Formula & Space group & Case & Functional & ¹⁷O HFC principal value Aii (lowest in magnitude) [MHz] & Oxygen-17 hyperfine interaction tensor eigenvalue with the middle absolute value [MHz] & ¹⁷O HFC principal value Aii (greatest in magnitude) [MHz] & A_iso^core(¹⁷O) [MHz] \\
\hline
monoclinic hafnia & No. 14 & pair made of Zr incorporated on the Hf sublattice and Ta incorporated on the Hf sublattice, charge 0, spin 1/2, about C1 symmetry, nucleus: O with 1 Ta at 2.15 Å, 1 Zr at 2.18 Å and 2 Hf at 2.21 to 2.27 Å, 2.15 Å from the atom with the most spin & hybrid DFT (HSE06) & 5.59 & 6.37 & -7.37 & 2.04 \\